Calculated properties

formula & case & method & remark & electron energy at the peak of the ionization cross section [eV] \\
\hline
gaseous TeI3 & name: tellurium triiodide & binary-encounter-Bethe (BEB) theory on G0W0 levels//ωB97X-D3(BJ) & not checked against measurements & 51 \\
gaseous Sn(iPr)(NMe2)3 & name: tris(dimethylamido)(isopropyl)tin & binary-encounter-Bethe (BEB) theory on G0W0 levels//ωB97X-D3(BJ) & not checked against measurements & 71 \\
gaseous SnMe(OMe) & name: methoxo(methyl)tin & binary-encounter-Bethe (BEB) theory on G0W0 levels//ωB97X-D3(BJ) & not checked against measurements & 68 \\
gaseous Si(NEtMe)(OMe)2 & name: (ethylmethylamido)dimethoxosilicon & binary-encounter-Bethe (BEB) theory on G0W0 levels//ωB97X-D3(BJ) & not checked against measurements & 76 \\